compound & system & theory & remark & +1/0 trap level above the valence band edge of amorphous La2O3 [eV] \\
\hline
interstitial H near the interface of amorphous La2O3 on amorphous SiO2 & 1.6 Å into the amorphous La2O3 from interface 1, bonded to 1 La + 1 O at charge +1, bonded to 3 La at charge -1 & TASK & one site in one model; a metastable level in HSE06; the H stays a proton, with its electrons on the stack's own atoms; its depth differs with its charge; the same calculation in HSE06 missed its lab check & 4.56 \\